First-principles data

Ag_{i} in orthorhombic lead zirconate was studied in r²SCAN, where its distance from the Ag atom to its nearest neighbour, O (charge +3) equals 2.01 Å, its distance from the Ag atom to its nearest neighbour, O (charge +1) equals 2.17 Å and its distance from the Ag atom to its nearest neighbour, O (charge -1) equals 2.44 Å.

Ag_{Ti} in cubic strontium titanate was studied in r²SCAN, where its distance from the Ag atom to its nearest neighbour, O (charge -2) equals 2.09 Å, its displacement of the Ag atom from the lattice site (charge -2) equals 0.00 Å, its distance from the Ag atom to its nearest neighbour, O (charge -3) equals 2.16 Å and its displacement of the Ag atom from the lattice site (charge -3) equals 0.12 Å.

Ag_{Zr} in ordered PbZr0.5Ti0.5O3 in #160 was studied in r²SCAN, where its distance from the Ag atom to its nearest neighbour, O (charge -2) equals 2.12 Å, its displacement of the Ag atom from the lattice site (charge -2) equals 0.13 Å, its distance from the Ag atom to its nearest neighbour, O (charge -3) equals 2.13 Å and its displacement of the Ag atom from the lattice site (charge -3) equals 0.46 Å.

Ag_{i} in alpha-niobium dioxide in #88 was studied in r²SCAN (remark: this charge state isn't settled), where its distance from the Ag atom to its nearest neighbour, O (charge +3) equals 2.15 Å.

Within r²SCAN, Ag_{Ba} in tetragonal barium titanate in #99 (remark: the perfect host is probably unstable at 0 K) is found to have a distance from the Ag atom to its nearest neighbour, O (charge +1) of 2.01 Å, a displacement of the Ag atom from the lattice site (charge +1) of 1.31 Å, a distance from the Ag atom to its nearest neighbour, O (charge -1) of 2.62 Å and a displacement of the Ag atom from the lattice site (charge -1) of 0.27 Å.

Ag_{i} in rhombohedral yttrium oxyfluoride in #166 was studied in DD-RSH-CAM (remark: this charge state isn't settled), where its distance from the Ag atom to its nearest neighbour, O (charge +5) equals 2.08 Å, its distance from the Ag atom to its nearest neighbour, O (charge +4) equals 2.03 Å, its distance from the Ag atom to its nearest neighbour, O (charge +1) equals 2.22 Å and its distance from the Ag atom to its nearest neighbour, O (charge -1) equals 2.45 Å.

Ag_{Li} in rhombohedral lithium niobate in #161 was studied in HSE06, where its distance from the Ag atom to its nearest neighbour, O (charge +1) equals 2.11 Å, its displacement of the Ag atom from the lattice site (charge +1) equals 0.04 Å, its distance from the Ag atom to its nearest neighbour, O (charge 0) equals 2.20 Å and its displacement of the Ag atom from the lattice site (charge 0) equals 0.46 Å.

Ag_{Hf} in monoclinic hafnium oxide in #14 was studied in r²SCAN, where its distance from the Ag atom to its nearest neighbour, O (charge +1) equals 1.98 Å and its displacement of the Ag atom from the lattice site (charge +1) equals 0.63 Å.